First-principles data

Compound	Case	Functional	Remark	Result
clean (010) face of orthorhombic NiSi (Pnma, shortest axis b)	surface Ni atom (bonded to 4 Si, and to Cl of the adsorbate; 0.1 Å above the adsorbate-free surface's top heavy atom) beside reacted Si2Cl6 (split into Cl4Si2 (on Ni and Si) and 2 × Cl (on Si)), adsorption density 0.89 nm⁻²	r2SCAN+rVV10	the thin slab distorts; the surface is metastable, as it has a lower form; other products may be lower	distance from Ni to its nearest bonded Si neighbour 2.23 Å; longest Ni–Si bond length 2.35 Å; d(Ni–Cl_ads) 2.54 Å
reaction Co(acac)3(g) + 2/3 Si3H8(g) → CoSi2(s) + 2 CH3CCH(g) + 3 CH2CO(g) + 3 CO(g) + 37/6 H2(g)	acac: acetylacetonate	RPBE//rev-vdW-DF2	this method missed its lab check, putting depositions too far uphill	reaction energy (electronic) 9.41 eV; free energy of reaction, ΔG_r, at 200 °C and a partial pressure of 1 bar for each gas -0.95 eV; free energy of reaction, ΔG_r, at 300 °C and a partial pressure of 1 bar for each gas -2.78 eV; free energy of reaction, ΔG_r, at 400 °C and a partial pressure of 1 bar for each gas -4.61 eV